Calculated properties

[DFT-r2SCAN] TiWO₅(100) surface in #31, 7.6 Å thick layer: valence band maximum below the vacuum level = 7.3 eV